Formula & Space group & Functional & Electrons per atom (filled shells, V 3d) & Band centre from the Fermi level (filled shells, V 3d) [eV] & Electrons per atom (filled shells, Cu 3d) & Band centre from the Fermi level (filled shells, Cu 3d) [eV] & Electrons per atom (filled shells, Zn 3d) & Band centre from the Fermi level (filled shells, Zn 3d) [eV] \\
\hline
ZnCuV & Cmme & DFT (r2SCAN) & 4.0 & -1.56 & 9.7 & -3.37 & 10 & -7.96 \\